Simulation summary

formula & symmetry & case & functional & defect formation energy [eV] \\
\hline
In$_{4}$AsPO$_{10}$ & P1 & neutral indium-site vacancy ($\mathrm{V_{In}}$) (site 4 of 4), pure-element reservoirs, 32-atom supercell & PBE & 4.74 \\